First-principles data

According to GGA-PBEsol, NaAg2SbTe4 in I-42m has a D_calc of 5.270 g/cm^3, an average nearest-neighbor distance of 2.790 Å, an a of 6.836 Å, a cell length c of 11.74 Å and a ⟨d⟩ from the Na site to its 4 NNs of 3.095 Å.

At the GGA-PBE level, hafnium niobium silicide (HfNbSi₂) in No. 59 shows a D_calc of 8.068 g/cm^3, an average nearest-neighbor distance of 2.637 Å, an a of 3.687 Å, a b of 7.547 Å, a cell length c of 4.845 Å and a ⟨d⟩ from the Nb site to its 10 NNs of 2.819 Å.

According to GGA-PBEsol, Sn₂CGe in No. 160 has a D_calc of 6.141 g/cm^3, an average nearest-neighbor distance of 2.316 Å, an a of 3.899 Å, a cell length c of 19.84 Å and a Sn-site bond distance averaged over the first neighbor shell of 2.297 Å.

At the GGA-PBE level, LiSi2 in P-3m1 shows a D_calc of 1.890 g/cm^3, an average nearest-neighbor distance of 2.508 Å, an a of 3.812 Å, a cell length c of 4.407 Å and a ⟨d⟩ from the Li site to its 6 NNs of 2.849 Å.